Task: estimate the HSE06-D3(BJ)//r2SCAN+rVV10 with a ωB97M-V cluster correction result for the etch step (*O)SiF3 + H2O(g) → *OH + SiF3(OH)(g) (H2O breaking the last Si-O back bond) on α-cristobalite SiO$_2$(101) surface with 4.9 single silanols/nm² (1.63 nm² cell) (remark: not checked against measurements).
Answer: adsorption energy before reaction (negative if bound) -0.54 eV, reaction energy (from the separated reactants to the separated products) 0.40 eV, reaction energy (from the separated reactants to the adsorbed products, before desorption) -0.29 eV and desorption energy of the gaseous product 0.69 eV

Q: What does r2SCAN meta-GGA give for a Zr substitutional on In (ZrIn) in ZB InP (charge +1)?
A: The on-site force constant of Zr (in any direction) is 12.9 eV/Å².